DFT results

RPBE//rev-vdW-DF2 gives CH₂NH₂(ads) → CH₂NH(ads) + H(ads) on Al/Cu-terminated θ-CuAl₂(101) (remark: not checked against measurements) a ΔE of reaction with adsorbates at infinite separation of 0.03 eV.
transition-state theory on HSE06-D3(BJ)//r2SCAN+rVV10 with a ωB97M-V cluster correction gives the etch step (*Ge)GeCl3 → *GeCl + GeCl2(g) (GeCl2 leaving) on (111)-oriented germanium in which every top surface atom carries one H atom (1.25 nm² slab model) (remark: r2SCAN+rVV10 missed its lab check on barriers) a log₁₀ k at 25 °C (barrier crossing, k in s⁻¹) of -7.8, a log₁₀ k at 250 °C (barrier crossing, k in s⁻¹) of 1.1 and a log₁₀ k at 600 °C (barrier crossing, k in s⁻¹) of 5.8.
r2SCAN gives a Ga atom (bonded to 4 O; 3.33 Å from the defect) at an O vacancy holding two H (charge 0; as two H on metals; the missing O was bonded to 3 Ga; nearest metals Ga at 2.0 Å, Ga at 2.1 Å, Ga at 2.5 Å, Ga at 3.4 Å and In at 3.5 Å) in amorphous indium gallium oxide with an atomic In:Ga ratio of 1:5 (remark: not checked against measurements; a learned potential made the glass; with the core hole its sign may differ) an initial-state Ga 1s core-level binding energy shift relative to the Ga average in the defect-free film of 0.27 eV and an initial-state ΔBE(Ga 1s) vs. the same atom without the defect of -0.06 eV.
LAK with a full core hole on r2SCAN geometries predicts that an O atom (of a hydroxyl; neighbours Ga at 1.89 Å (which has 4 O), Ga at 1.92 Å (4 O); H at 0.982 Å; 0.98 Å from the defect) at interstitial H (charge +1; as a hydroxyl; nearest metals Ga at 2.4 Å, Ga at 2.5 Å, Ga at 2.6 Å, Zn at 2.9 Å and Zn at 3.1 Å) in amorphous gallium zinc oxide with an atomic Ga:Zn ratio of 1:1 (remark: such values missed their lab check; a learned potential made the glass; includes a lasting rearrangement of the glass) has a change in oxygen K-edge X-ray absorption onset energy from that of the same atom without the defect of 1.41 eV and an O K-edge XANES centroid shift (same atom, with defect minus without) of 0.95 eV.
r2SCAN gives an O atom (bonded to 3 Ga; 2.83 Å from the defect) at an O vacancy holding one H (charge -1; as H on metal; the missing O was bonded to 2 Ga and 1 Zn; nearest metals Ga at 1.5 Å, Ga at 1.7 Å, Zn at 2.3 Å, Ga at 3.2 Å and Ga at 3.3 Å) in amorphous In-Ga-Zn oxide (In:Ga:Zn = 1:3:2) (remark: not checked against measurements; a learned potential made the glass; metals trap two of the electrons, and in HSE06 such forms are almost never as stable as charge +1; without the cell's charged background, about 0.2 eV higher per unit of positive charge; with the core hole its sign may differ) an initial-state O 1s core-level binding energy shift relative to the O average in the defect-free film of 0.51 eV and an initial-state ΔBE(O 1s) vs. the same atom without the defect of -0.04 eV.
r2SCAN+rVV10 gives the reaction O-AlEt(OH)* + H2O → O-Al(OH)2* + C2H6 (co-reactant's ligand exchange; following O-H* + AlEt3 → O-AlEt2* + C2H6 and then O-AlEt2* + H2O → O-AlEt(OH)* + C2H6; the grafted Al is bonded to one O and one OH of the surface) on α-cristobalite SiO₂(101) with a single-silanol surface concentration of 4.9 × 10¹⁴ cm⁻² (lateral cell size 1.63 nm²) (remark: not checked against measurements; includes a rearrangement of the surface) an initial-state adsorption energy ΔE_ads (negative if energetically favourable) of -1.11 eV.
r2SCAN on HSE06 geometries gives the Sc–Ti complex (Sc_Al–Ti_Al) in 2H-aluminium nitride (charge -1, spin 1, about Cs symmetry, nucleus: Sc with 4 N at 2.05 to 2.09 Å, part of the defect, 2.85 Å from the atom with the most spin) (remark: not checked against measurements) a nuclear quadrupole coupling constant of ⁴⁵Sc of 8.21 MHz.
HSE06-D3//r2SCAN+rVV10 predicts that C₂H₂ on the fully Si–H terminated Si(111) surface (not dissociated, surface concentration 0.87E14 cm-2) (remark: not checked against measurements) has an adsorption energy (negative if bound) of -0.15 eV.
HSE06-D3(BJ)//r2SCAN+rVV10 predicts that the etch step NF3(g) → 2 F (each on 1 Zr) + F (on 2 Zr) + N (on 1 O), which forms NO, with the surface's Zr-O and Zr-O parted, where the NO is held as a cation (NF3 breaking its N-F bond) on bare monoclinic ZrO2(-111) (1.33 nm² cell) (remark: not checked against measurements) has an activation energy from the adsorbed state of 0.63 eV, an ETS − E_separated reactants of 0.25 eV, a reverse activation energy of 5.36 eV and an effective activation energy Ea,eff (largest uphill climb from any state to a later one) of 0.63 eV.
PBEsol predicts that the band of the antisymmetric Hf-O stretch of O bonded to two Hf and Mo (mixed with the skeletal bend at Mo bonded to Cl and five O; skeletal bend at Hf bonded to seven O; one mode per cell) at the reacting site after the step O-H* + MoO2Cl2 → O-MoO2Cl* + HCl on hydroxyl-covered monoclinic HfO₂(001) with 7.6 bridged OH groups per nm² (A_cell = 1.1 nm²) (remark: not checked against measurements; the product may have lower forms; less sure, as it couples to atoms that were held; rough, from few k-points) has an IIR per cell (in-plane, x + y) of 490 km/mol.
LAK on r2SCAN geometries predicts that a Zn atom (bonded to 4 O; 3.03 Å from the defect) at an O vacancy (charge +2; the missing O was bonded to 4 Zn; nearest metals Zn at 1.5 Å, Zn at 1.9 Å, Zn at 2.8 Å, Zn at 2.9 Å and Zn at 3.0 Å) in amorphous indium zinc oxide with an atomic In:Zn ratio of 1:3 (remark: such values missed their lab check; a learned potential made the glass; includes a lasting rearrangement of the glass) has a nuclear quadrupole coupling constant C_Q of ⁶⁷Zn of 26.1 MHz.
r2SCAN gives cubic Be1 Cu1 (space group Pm3̄m) (shear plane (110), shear direction [001], remaining stresses zero) (remark: past the first instability in r2SCAN) a separation of the copper–beryllium neighbours most extended by the load when sheared to 14% strain of 2.500 angstrom, a separation of the copper–beryllium neighbours most extended by the load when sheared to 17.5% strain of 2.554 angstrom, a separation of the copper–beryllium neighbours most extended by the load when sheared to 21% strain of 2.610 angstrom, a separation of the copper–beryllium neighbours most extended by the load when sheared to 24.5% strain of 2.667 angstrom and a separation of the copper–beryllium neighbours most extended by the load when sheared to 28% strain of 2.723 angstrom.
PBEsol on HSE06 geometries predicts that a Pt atom occupying a Ga lattice site (Pt_Ga) in zinc-blende gallium monophosphide (charge +1, spin 1, about Cs symmetry, nucleus: Ga with 4 P at 2.35 to 2.38 Å, 3.9 Å from the atom with the most spin) (remark: the ground state is unsure; the isotropic part lacks core polarization) has a ⁶⁹Ga isotropic hyperfine coupling of 39.5 MHz and a Ga-69 dipolar hyperfine constant A_dip (A∥ = A_iso + 2A_dip) of 3.62 MHz.
HSE06 predicts that a vanadium atom occupying a Cd lattice site in wurtzite cadmium monosulfide (space group P6₃mc) (remark: this method missed its lab check on levels) has a ZPL for capture of a valence-band hole (initial charge state 0) of 1.79 eV, a Franck–Condon relaxation energy on hole trapping by the 0 charge state of 0.52 eV, a mean phonon energy ħω for hole capture at q = 0 of 34 meV, a lower bound on the Huang–Rhys factor S for hole capture in charge state 0 of 15.3, a ΔEb (classical, nonradiative hole capture, q = 0) of 0.78 eV and a PL peak position for radiative hole capture by the 0 charge state of 1.27 eV.
PBE0-D3(BJ)//ωB97X-D3(BJ) gives the gas-phase ligand exchange WH2Cp2 + AlI3 → WHCp2I + AlHI2 (remark: not checked against measurements) a 298 K reaction enthalpy of 52.8 kJ/mol.
rev-vdW-DF2 predicts that interstitial N in the Mo(100) subsurface (1.3 N/nm², most stable site at a depth of 2.15–4.3 Å) has a signed vertical distance of N above the clean slab's top atoms of -4.50 angstrom, a distance from the nitrogen atom to its nearest molybdenum neighbor of 1.94 angstrom and a Bader net atomic charge Q(N) of -1.44 e.
HISS predicts that a C vacancy near the interface of SiO2 on 4H-SiC(1-100) (5.6 Å into the 4H-SiC from interface 1, at a site bonded to 4 Si) (remark: one site in one model; the same calculation in HSE06 missed its lab check) has an E(-1/-2) − EV in terms of the 4H-SiC valence band edge of 3.13 eV.
optB86b-vdW gives a bilayer of α-In2Se3-type Al2Se3 (fourfold side down) in AbBcA AbBcA stacking (sites lettered from the bottom, anions in capitals) (remark: not checked against measurements; rough, as the gap is nearly or fully closed) a dipole potential step (upper vacuum relative to lower vacuum) of -3317.1 mV.
r2SCAN ΔSCF on r2SCAN+rVV10 geometries predicts that an O atom (in C2H7InNO; bonded to H and In) of the adsorbed product of the step O-In(NMe2)2* + H2O → O-In(NMe2)(OH)* + HNMe2 (earlier: In(NMe2)3 monomer binds at O-H and loses NMe2 as HNMe2) on hydroxylated wurtzite ZnO(0001) (5.6 bridging OH/nm²) (surface coverage 0.92 nm⁻²) (remark: its lab check passed, but had no case like this; the slab has an unscreened polarization field; the product may have lower forms) has a final-state (screening) contribution to the O 1s binding energy shift from the substrate line of 1.42 eV.
optB86b-vdW on r2SCAN geometries gives dissolved Sc in ZrSi2 (space group Cmcm) (rich limits set by the pure elements or spontaneous vacancies, ignoring other compounds) (remark: the same calculation in r2SCAN missed its lab check) an equilibrium Ea for Zr-vacancy-assisted diffusion from the ground-state site, Zr-rich of 8.96 eV and an equilibrium activation energy for diffusion by the Zr vacancy mechanism, relative to its most stable site (Si-rich limit) of 6.57 eV.
r2SCAN gives W-doped cubic SrTiO₃ (Pm-3m) with 6.25% of the Ti sites substituted (1.0×10²¹ cm⁻³) (periodic neutral impurities, r2SCAN lattice of the undoped host, spin-orbit coupling neglected) (remark: the same calculation in HSE06 missed its lab check) a calculated ΔEg (undoped host, same electron density, jellium background) of 0.177 eV, an electron optical effective mass (undoped host, same electron concentration, jellium background) of 0.790 m_e and an intraband plasma frequency of the pure host at equal electron doping with a homogeneous neutralizing background of 1.91 eV.
LAK on r2SCAN geometries gives an O atom (bonded to 3 In; to 4 In without the defect; 2.58 Å from the defect) at an O vacancy with one H 3.2 Å away (charge -1; as H on metal; the missing O was bonded to 3 In and 1 Ga; the metals nearest to the vacant site are Zn at 1.4 Å, In at 1.8 Å, In at 2.3 Å, Ga at 3.0 Å and Ga at 3.5 Å) in low-density amorphous structure of InGaZnO₄ at 5.53 grams per cubic centimetre (remark: such values missed their lab check; a learned potential made the glass; metals trap two of the electrons, and in HSE06 such forms are almost never as stable as charge +1; includes a lasting rearrangement of the glass) a ¹⁷O quadrupole coupling C_Q (eQV_zz/h) of 4.71 MHz.
PBEsol on r2SCAN geometries gives the Mn interstitial (Mnᵢ) in tetragonal ditungsten nitride (space group I4₁/amd) (remark: not checked against measurements; the host's order may not be its lowest) a dissolution energy of Mn, referenced to bulk Mn of 4.66 eV.
HSE06 gives a complex of one oxygen vacancy and 2 hydrogen atoms near the interface of Al₂O₃ on Al₀.₂₅Ga₀.₇₅N(0001) (interface 1, Al₀.₂₅Ga₀.₇₅N (0001) (Ga face)/amorphous Al₂O₃, d = 0.8 Å into the Al₂O₃) (remark: one site in one model; not checked against measurements) a binding energy against dissociation into 2 free H atoms (positive = bound), with charge 0 conserved of 4.54 eV and an energy to remove 2 H atoms to the free-atom limit, Fermi level at the bottom of the Al₀.₂₅Ga₀.₇₅N conduction band of 4.54 eV.